First-principles data

We ran r2SCAN+U on CeY2ScO6 (space group P-1) (remark: the magnetic order is undecided) and found that its largest site-resolved magnetic moment is 0.92 μ_B, its Js is 0.08 T and its magnetic energy difference ΔE = E_other − EFM (lowest-energy other order) is 0.0 meV per magnetic atom.